Simulation summary

Compound & Symmetry & Case & Theory & Remark & Result \\
\hline
Y₂ScAs₂ & P4/mbm, no. 127 & - & DFT (r2SCAN) & - & D(E) averaged from about 0.4 eV below to about 0.4 eV above E_F 0.682 states/eV per atom \\
L12 PtNi3 & Pm-3m & - & hybrid DFT (HSE06) & doubtful: the cells may be in different spin or electronic states, so their differences needn't come from the stated change & D(E) averaged from about 0.4 eV below to about 0.4 eV above E_F 0.521 states/eV per atom; spin polarisation of the electronic states near the Fermi level -54.32 %; largest local spin magnetic moment μ_spin 0.940 μ_B \\
W₂MoSi₅C₈ & R3m, no. 160 & Ge substituting for C (GeC) (site 1 of 8), x_Ge = 12.5% & hybrid DFT (HSE06) & - & D(E) averaged from about 0.4 eV below to about 0.4 eV above E_F 0.282 states/eV per atom \\
Ti₆AlInO₂ & Amm2, no. 38 & - & DFT (PBEsol) & - & D(E) averaged from about 0.4 eV below to about 0.4 eV above E_F 0.645 states/eV per atom; enthalpy of mixing ΔH_mix from the Cmcm end members Ti₃InO and Ti₃AlO 3.227 meV atom⁻¹ \\